DFT results

r2SCAN gives β-Ti<sub>3</sub>Au (Pm-3n) a mean Bader charge on titanium atoms of 0.84 e and a mean Bader charge on gold atoms of -2.53 e.

r²SCAN shifted to the HSE06 gap predicts that BaCaOsO<sub>6</sub> (P312) has a refractive index in the long-wavelength limit of 2.27, a clamped-ion dielectric permittivity ε(∞) of 5.15, an optical constant n at 589 nm of 2.51, a birefringence in the long-wavelength limit of 0.026, an optical birefringence at 589 nm of 0.031 and a direct absorption edge (α = 1 μm⁻¹) of 2.70 eV.

HSE06 predicts that LiAgMn2Cl6 (R3) has a computed band gap of 4.86 eV.

r2SCAN gives Y<sub>2</sub>CuSi<sub>3</sub> (Fmmm) a D(E<sub>F</sub>) of 0.26 per eV per atom.

r2SCAN predicts that HfTiTa<sub>14</sub> (Cmmm) has an ε<sub>1</sub> at 633 nm of -6.1 and an imaginary dielectric function ε<sub>2</sub>(633 nm) of 6.5.

r²SCAN+rVV10 gives Ba<sub>4</sub>Te<sub>2</sub>SeS (P2/m) an electron occupation of the 4p subshell per selenium atom of 5.5, a selenium 4p band centre (filled states only, valence band top at zero) of -1.34 eV, an electron occupation of the 3p subshell per sulfur atom of 5.5 and a sulfur 3p band centre (filled states only, valence band top at zero) of -1.41 eV.

r2SCAN gives Pd<sub>5</sub>Ag<sub>2</sub>Au<sub>4</sub> (P-1) a N(E<sub>F</sub>) with SOC of 0.35 per eV per atom.

HSE06 gives ZrSeS (P3m1) a computed smallest direct gap of 2.05 eV, a computed band gap with SOC of 1.19 eV and a computed SOC-corrected minimum direct gap of 1.91 eV. When ZrSeS (P-3m1) is measured, the band gap is 1.46 eV (single crystal, n-type, approximate).

r2SCAN gives Sr2Pd4Sb3As (P-4m2) an imaginary part of the interband dielectric function at 3 eV of 4.9 and an imaginary part of the interband dielectric function at 5 eV of 7.1.

r2SCAN predicts that Sc<sub>2</sub>HfZrN<sub>4</sub> (P2/m) has a R(450 nm) of 6 %, a R(550 nm) of 71 %, a R(633 nm) of 87 % and a R(650 nm) of 88 %.

r2SCAN predicts that CaSc<sub>3</sub>Zr<sub>2</sub>N<sub>6</sub> (C2/m) has an average volume per atom of 12.0 A^3/atom.

r2SCAN predicts that Fe<sub>2</sub>WSi (P4/mmm) has an average volume per atom of 12.3 A^3/atom.

r2SCAN predicts that melilite-type Sr<sub>2</sub>CuSi<sub>2</sub>O<sub>7</sub> has an electron DOS effective mass of 27 mₑ, an effective conduction band density of states (300 K) of 3.5e+21 cm⁻³, an energy difference from the first conduction band to the next with the same spin of 2.46 eV, an effective mass of holes of 13 mₑ, a density of states effective mass of holes of 18 mₑ and a valence band effective density of states N<sub>v</sub> at 300 K of 1.8e+21 cm⁻³.

r2SCAN gives FrFe<sub>2</sub>S<sub>3</sub> (Cmcm) a MFA critical temperature T<sub>c</sub> of 1890 K, a θ<sub>CW</sub> of -1490 K, a width of the magnon spectrum of 283 meV and a highest magnon speed of 94 km/s.

r2SCAN gives K<sub>2</sub>PbSc<sub>2</sub>O<sub>6</sub> (C2/m) a distance to the convex hull of 34 meV per atom, an E<sub>coh</sub> per atom of 5.18 eV atom⁻¹, a ρ of 4.59 g/cm3 and a ΔH<sub>f</sub> (incl. SOC) of -2.462 eV atom⁻¹.

r²SCAN+rVV10 shifted to the HSE06 gap gives C<sub>4</sub>H<sub>13</sub>Na<sub>5</sub>O<sub>16</sub>P<sub>2</sub> (C2/c) a direct absorption edge (α = 1 μm⁻¹) of 7.11 eV, a computed optical absorption onset relative to E<sub>g</sub> of 0.17 eV, a direct absorption edge (α = 10 μm⁻¹) of 7.79 eV, an α at 589 nm (direct transitions only) of 0.00 per μm and an ideal PCE at 0.5 μm absorber thickness (direct transitions only) of 0.0 %.